First-principles data

Formula & Symmetry & System & Functional & Remark & Result \\
\hline
SnSi5 & I-4m2 & - & rSCAN & - & harmonic mean of the directional hole effective masses 0.190 m₀ \\
SnSi4C5 & Imm2 & - & revPBE & - & harmonic mean of the directional hole effective masses 0.577 m₀ \\
Sc3Al2InN6 & Cm & - & PBEsol & - & harmonic mean of the directional hole effective masses 0.357 m₀; excess enthalpy over a mechanical mixture of Cm ScInN$_2$ and Cm ScAlN$_2$ 13.05 meV atom⁻¹ \\
ZnAl$_2$Se$_4$ & I-4, tetragonal & - & PBE & - & harmonic mean of the directional hole effective masses 0.428 m₀ \\
ScAlTaNbO$_8$ & Cm, monoclinic & - & RPBE & doubtful & harmonic mean of the directional hole effective masses 5.708 m₀ \\
Mo$_2$S$_3$Se & P2$_1$/m, monoclinic & - & LDA & - & harmonic mean of the directional hole effective masses 0.867 m₀ \\
GaS & P63mc & sheet, 2 layers & PBE+D3(BJ) & doubtful & harmonic mean of the directional hole effective masses 4.200 m₀ \\
InGaSe$_2$ & P-3m1, trigonal & - & PBE+D3(BJ) & - & harmonic mean of the directional hole effective masses 0.138 m₀; isotropic shear modulus μ (Hill approximation) 16.01 GPa; Young's modulus E in the Hill approximation 40.36 GPa; elastic constant C$_{11}$ 73.91 GPa; elastic constant C$_{12}$ 22.39 GPa \\
ScAlO$_3$ & R3c, rhombohedral & - & LDA & - & harmonic mean of the directional hole effective masses 1.075 m₀ \\
Bi$_2$Te$_3$ & R-3m, rhombohedral & two-dimensional crystal, 2L & PBE+D3(BJ) & - & harmonic mean of the directional hole effective masses 0.271 m₀ \\
LuAlO$_3$ & R32, rhombohedral & - & PBEsol & - & harmonic mean of the directional hole effective masses 1.625 m₀ \\
YCl$_3$ & C2/m, monoclinic & two-dimensional crystal, 1-layer slab & LDA (VWN) & - & harmonic mean of the directional hole effective masses 2.873 m₀ \\
Si$_3$SnC$_2$ & P321, trigonal & - & LDA & - & harmonic mean of the directional hole effective masses 0.321 m₀; isotropic shear modulus μ (Hill approximation) 102.5 GPa; Young's modulus E in the Hill approximation 248.3 GPa; highest zone-center phonon frequency of the computed cell 921.6 cm⁻¹; Poisson's ratio (Voigt–Reuss–Hill average) 0.212; longitudinal sound speed in the polycrystalline material 7.934 km/s \\
YAlO3 & R32 & - & RPBE & doubtful & harmonic mean of the directional hole effective masses 1.750 m₀ \\
Al$_4$AsPSb$_2$ & Pm, monoclinic & - & rSCAN & - & harmonic mean of the directional hole effective masses 0.332 m₀ \\
Li4CaPbTa4O14 & Cmmm & - & PBEsol & - & harmonic mean of the directional hole effective masses 1.028 m₀ \\
InScGa2O6 & R3 & - & PBE & doubtful & harmonic mean of the directional hole effective masses 1.962 m₀ \\
Bi$_4$TeS$_3$Se$_2$ & P2/m, monoclinic & - & optB88-vdW & doubtful & harmonic mean of the directional hole effective masses 0.193 m₀ \\
SnSSe & Cm, monoclinic & two-dimensional crystal, 2L & LDA & - & harmonic mean of the directional hole effective masses 0.392 m₀ \\
InGaSSe & R3m, rhombohedral & two-dimensional crystal, 3L & r2SCAN+D3(BJ) & doubtful & harmonic mean of the directional hole effective masses 3.517 m₀ \\
PbAs$_2$Se$_2$Te$_2$ & R-3m, rhombohedral & two-dimensional crystal, 1-layer slab & rVV10 & - & harmonic mean of the directional hole effective masses 0.209 m₀ \\
CdCl$_2$ & R-3m, rhombohedral & two-dimensional crystal, 2L & r2SCAN+D4 & doubtful & harmonic mean of the directional hole effective masses 1.171 m₀ \\
MgCd2ZnS4 & Amm2 & - & PBE & - & harmonic mean of the directional hole effective masses 0.533 m₀; isotropic shear modulus μ (Hill approximation) 15.39 GPa; Young's modulus E in the Hill approximation 42.05 GPa; highest zone-center phonon frequency of the computed cell 352.4 cm⁻¹; Poisson's ratio (Voigt–Reuss–Hill average) 0.367; longitudinal sound speed in the polycrystalline material 4.450 km/s \\
MgBe3O4 & P3m1 & - & PBE & doubtful & harmonic mean of the directional hole effective masses 1.708 m₀ \\